DFT results

1. (111) bcc niobium surface, 4.8 Å thick: optB88-vdW work function 3.88 eV [experiment: work function = 4.36 eV (bcc, single crystal, (111) face)]
2. Ti2SiGe in C2/m, (010) surface, 7.3 Å film: GGA-PBEsol work function 4.04 eV